Calculated properties

Calculations on the transition state of the gas-phase reaction Hf(MeCp)2(CH3)2 + cyclo[CH2SiH2CH2SiH2] → Hf(CH2SiH2CH2SiH2CH3)(MeCp)2(CH3) (singlet path; second reactant: a molecular model of a carbosilane ring of two Si; surface modeled: a low-k organosilicate) with ωB97X-D3(BJ) (remark: another of the model's groups binds in the highest saddle, which may lie too low) yield an imaginary frequency ν‡ (absolute value) of 168 cm-1, an internuclear distance R(Hf–Si) of the additional bond between the two reactant fragments of 3.07 angstrom, a Hf-Si MBO (additional reactant–reactant bond) of 0.19, an internuclear distance R(Hf–H) of the additional bond between the two reactant fragments of 2.28 angstrom, a Hf-H MBO (additional reactant–reactant bond) of 0.15 and a Hirshfeld charge of the first reactant fragment of 0.19 e.